First-principles data

[DFT (PBEsol)] Cd5ZnS3Se3 (R3): theoretical E_gap = 0.66 eV
[DFT (PBEsol)] tetragonal Mg₃ZnS₄ (P4/mmm, no. 123): theoretical E_gap = 0.99 eV